Calculated properties

Task: estimate the r2SCAN-L result for CMgTa2 (R3m).
Answer: density of electronic states g(E) within roughly 0.2 eV on either side of the Fermi level 0.380 states/eV per atom and mean magnitude of the group velocity on the Fermi surface 3.114 10⁵ m/s

Task: estimate the vdW-DF-cx result for LuAu4 (I4/mmm) (on the lattice of LaAu4).
Answer: density of electronic states g(E) within roughly 0.2 eV on either side of the Fermi level 0.408 states/eV per atom

Q: What does optB86b-vdW give for Ag2HgSe3SiTe (Cm) ((001) biaxial strain, ε = -0.75%)?
A: The density of electronic states g(E) within roughly 0.2 eV on either side of the Fermi level is 0.061 states/eV per atom.

Task: estimate the DFT-HSE06 result for BaCaSn2Zn2 (P-3m1).
Answer: density of electronic states g(E) within roughly 0.2 eV on either side of the Fermi level 0.104 states/eV per atom, GH 31.35 GPa, Young's modulus E in the Hill approximation 74.39 GPa, elastic tensor component C11 108.8 GPa, elastic tensor component C12 24.18 GPa and elastic tensor component C13 21.55 GPa

Task: estimate the DFT (LDA) result for AgSnY2 (Fm-3m).
Answer: density of electronic states g(E) within roughly 0.2 eV on either side of the Fermi level 1.003 states/eV per atom and mean magnitude of the group velocity on the Fermi surface 2.359 10⁵ m/s

Q: What does rev-vdW-DF2 give for NbRuSi (P-6m2) (biaxially strained by +3% in the (10-10) plane, cell otherwise fixed)?
A: The density of electronic states g(E) within roughly 0.2 eV on either side of the Fermi level is 0.585 states/eV per atom, the mean magnitude of the group velocity on the Fermi surface is 4.881 10⁵ m/s, the E(ε) − E(0) is 38.66 meV/atom and the mean in-plane normal stress in the tension-positive convention is 12.59 GPa.

Task: estimate the DFT-PBEsol result for RuAl4 (P-6m2) (on the lattice of AgAl4).
Answer: density of electronic states g(E) within roughly 0.2 eV on either side of the Fermi level 0.521 states/eV per atom

Q: What does DFT-HSE06 give for Hf2VC (P63/mmc)?
A: The density of electronic states g(E) within roughly 0.2 eV on either side of the Fermi level is 0.570 states/eV per atom, the spin polarization P close to the Fermi level is 10.67 % and the max. atomic spin moment ms is 2.252 μB.